Computed values

crystal	space group	case	functional	remark	surface energy [J/m2]
Ag8In2Sn	C2/m, No. 12	(001) slab, d_slab = 12.7 Å	HSE	doubtful: it includes the strain energy of another functional's geometry	0.86
GeNb8	Fmmm, No. 69	(010) slab, d_slab = 9.7 Å	r²SCAN	-	2.72
Se5TeY5	C2/m, No. 12	(100) slab, d_slab = 12.2 Å	HSE	doubtful: it includes the strain energy of another functional's geometry	1.20
AlMoN2	P3m1, No. 156	(11-20) slab, d_slab = 4.5 Å	SevenNet-l3i5 (machine-learned potential)	-	1.23
Ti8In	I4/mmm	(100) surface, 13.3 Å film	HSE	doubtful: it includes the strain energy of another functional's geometry	2.34
Ta3Mo8	C2/m	(001) surface, 11.9 Å film	r²SCAN+rVV10	-	3.79
AuIn8	I4/mmm, No. 139	(100) slab, d_slab = 19.6 Å	HISS	doubtful: it includes the strain energy of another functional's geometry	0.40
AsPVW	Pmn21, No. 31	(010) slab, d_slab = 11.4 Å	PET-OMAD-S (machine-learned potential)	-	2.14